First-principles data

monoclinic Cu₂B₂STeSe₂ (space group C2, No. 5) was studied in WC (remark: doubtful: it includes the strain energy of another functional's geometry), where its enthalpy of mixing ΔH_mix from the C2 end members Cu₂B₂SSe₃ and Cu₂B₂STe₃ equals 15.04 meV/atom.